| compound | space group | case | theory | remark | result |
|---|---|---|---|---|---|
| K2AgFeH6 | P4/mmm | - | PBEsol | - | lowest optical phonon at the zone centre (negative if imaginary) 72.56 cm⁻¹ |
| ZrSiC2 | R3m, no. 160 | ε_[0001] = +0.75%, uniaxial | r2SCAN | - | volume 13 Å³/atom |
| LuLaRu6Si4 | P6/mmm | at 1.5 GPa | PET-OMAD-S (machine-learned potential) | - | volume 16 Å³/atom |
| Hf3TiSe8 | - | two-dimensional crystal, ε_yy = +1%, other strain components zero, y in-plane and ⊥ shortest lattice vector | PBE | - | electron affinity 5.2 eV |
| LuYSc2O6 | P4/mmm | - | SevenNet-0 (machine-learned potential) | - | volume 13 Å³/atom |
| HfZr2NbO8 | P-4m2, no. 115 | under an applied pressure of 12 GPa | PBEsol | - | lattice constant a 3.513 Å; lattice constant c 9.959 Å; density 7.862 g/cm³; mean distance to the nearest neighbour 2.060 Å; shortest distance from Zr to its first shell of neighbours 2.067 Å; longest distance from Zr to its first shell of neighbours 2.068 Å |
| rhombohedral BaTiO3 | - | +2% biaxial strain parallel to (0001) | MACE-MPA-0 (machine-learned potential) | - | energy relative to the unstrained cell 8.916 meV/atom; mean in-plane stress, positive in tension 5.004 GPa |
| KScPb2O6 | Amm2 | at 12 GPa | PW91 | - | theoretical band gap 0.0 eV |
| Bi4O4TeSe | Cmmm, no. 65 | +2% strain along the [010] axis, no transverse cell relaxation | MACE-MPA-0 (machine-learned potential) | - | energy relative to the unstrained cell 2.632 meV/atom; uniaxial stress, positive in tension 2.076 GPa |
| InGaSTe | Pmn21, no. 31 | - | PET-OMAD-S (machine-learned potential) | - | volume 25 Å³/atom |
| AuCu3-type YSn3 | Pm-3m, no. 221 | - | PBE | doubtful | mean Fermi velocity 7.281 10⁵ m/s |
| Ti5SiN8 | F-43m, no. 216 | - | PBE | without LO-TO splitting | highest zone-center phonon frequency 827 cm-1 |
| GeSc2Te4 | I-4m2, no. 119 | - | LDA | - | formation energy -0.9 eV/atom |
| ScTaInC | P-3m1, no. 164 | P3m1 ordered phase, 0% dissimilar pairs | SCAN | doubtful: it includes the strain energy of another functional's geometry | energy relative to the P-6m2 order with 33% unlike pairs 88.52 meV/atom |
| Cu2InAlO4 | P-3m1, no. 164 | ε_[1-100] = +2.4%, uniaxial | MACE-MPA-0+D3(BJ) (machine-learned potential) | without LO-TO splitting | highest zone-center phonon frequency 730 cm-1 |
| Mg4SeTe3 | P-4m2, no. 115 | +1.5% biaxial strain parallel to (100) | TPSS | - | volume 33 Å³/atom |